DFT results

When the Wulff shape of monoclinic (P21/c) ZrO2 (with water at a chemical potential of -1.5 eV from a free molecule's energy at 0 K, built from the faces (-101), (-111), (001), (010), (011), (100), (101), (110), (111)) is calculated with r²SCAN+rVV10 (remark: not checked against measurements), the area share of the (011) faces is 10 %, the area share of the (110) faces is 9 % and the area share of the (101) faces is 0.0 %.